[PBE] natrotantite (Na2Ta4O11): lattice constant a = 6.267 Å, lattice constant c = 36.986 Å [lab value: a = 6.209, c = 36.619 Å (natrotantite)]